First-principles data

[HSE06] alpha-gallium mononitride, Si_Ga–Mn_Ga complex, charge +1, spin 2, about Cs symmetry, nucleus: Ga with 4 N at 1.94 to 1.96 Å, 3.16 Å from the atom with the most spin, mean of 2 alike (remark: the isotropic part lacks core polarization): isotropic ⁶⁹Ga hyperfine coupling a = 14.3 MHz, axial ⁶⁹Ga hyperfine coupling b (A∥ = a + 2b) = 0.91 MHz